Computed values

[HISS] (001)-oriented monoclinic Nb1 O4 Zr1 surface [C2/m], 12.8 Å slab (remark: doubtful: it includes the strain energy of another functional's geometry): surface energy per unit area = 1.1 J/m2
[r2SCAN+rVV10] hexagonal P1 Sn3 Zr5 [P63/mcm], substitutional lead impurity at the tin site (Pb_Sn), site fraction 1/12: density of electronic states g(E) within roughly 0.4 eV on either side of the Fermi level = 0.483 states/eV per atom
[DFT-PBEsol] BaIn6AlGa [P4mm]: crystallographic density D_x = 6.636 g/cc, avg. NN distance r_NN = 2.956 Å, unit cell dimension a = 4.608 Å, cell length c = 10.88 Å, average bond length from Ga to its 5 closest atoms = 2.814 Å, average bond length from Al to its 5 closest atoms = 2.800 Å
[HSE06+D3] monoclinic F1 I2 K1 Sn1 [P21/m], 2D slab, 2L: conduction band minimum below the vacuum level = 2.6 eV
[DFT-PBEsol] monoclinic Ge1 Si5 Ta3 [C2]: density of electronic states g(E) within roughly 0.4 eV on either side of the Fermi level = 0.302 states/eV per atom, Hill shear modulus = 144.0 GPa, VRH-averaged elastic modulus E = 345.5 GPa, highest zone-center phonon frequency of the computed cell = 406.9 cm-1, energy relative to the composition-weighted average of TaSi2 and TaGe2 in their P6422 forms = 10.53 meV per atom, Poisson's ratio (Voigt–Reuss–Hill average) = 0.200
[DFT-r2SCAN] monoclinic Nb2 Pd1 Se2 Te4 [Cm] (remark: doubtful: it includes the strain energy of another functional's geometry): energy relative to the composition-weighted average of PdNb2Se6 and PdNb2Te6 in their C2/m forms = 1.804 meV per atom
[PET-OMat-S (machine-learned potential)] NiTa2O6 [P42/mnm], (001) surface, 9.0 Å film: surface energy per unit area = 2.0 J/m2
[DFT-r2SCAN] tetragonal Al1 Au5 Cu4 [P4/mmm], substitutional palladium impurity at the gold site (Pd_Au) (next to 2 Au and 8 Cu), site fraction 1/20: density of electronic states g(E) within roughly 0.4 eV on either side of the Fermi level = 0.281 states/eV per atom
[AM05] rhombohedral As6 Mn4 S3 [R3m], substitutional phosphorus impurity at the arsenic site (P_As) (site 2 of 4), site fraction 1/12 (remark: doubtful: the average over energy may be far from the value at the Fermi level itself, and can even change the other way): density of electronic states g(E) within roughly 0.4 eV on either side of the Fermi level = 0.296 states/eV per atom
[rVV10] monoclinic Mo3 Nb1 S6 Se2 [Pm], substitutional antimony impurity at the selenium site (Sb_Se) (next to 1 Mo and 2 Nb), site fraction 1/4: density of electronic states g(E) within roughly 0.4 eV on either side of the Fermi level = 0.270 states/eV per atom
[DFT-r2SCAN] tetragonal Cr3 Mn4 [I4/mmm] (remark: doubtful: a missing or small moment may come from starting with too little spin, or none): ΔH_f = 0.4 eV/atom
[AM05] LiCl [F-43m], Cd substituting for Li, 1 in 27: net spin magnetic moment per cell = 0.997 μ_B, largest on-site spin moment = 0.314 μ_B